DFT results

At the AMSET without the carriers' screening of phonons (r2SCAN's bands fitted to HSE06's, with spin-orbit coupling) level, ordered Sn0.2Ge0.8Te (space group R3m, no. 160) (temperature: 600, bands: hse06, carriers: holes, doping: 19) shows a ratio of POP to total scattering rate for holes in the pristine crystal at T = 600 K of 68 %, a Fröhlich scattering rate for holes in the pristine material at 600 K of 55.5 per ps and a p-type Seebeck coefficient S (10¹⁹ cm⁻³, 600 K, AMSET) of 322 uV/K.